First-principles data

Formula	Symmetry	Functional	Shear modulus [GPa]	Young's modulus [GPa]	Poisson ratio	Density [g/cm³]	Hydrostatic bulk modulus [GPa]	Universal anisotropy index	observed
Mn2N	P42/mnm	DFT (r2SCAN)	67.5	171	0.27	6.03	124	2.3	Mn2N (phase not stated): density 6.51 g/cm³ (X-ray)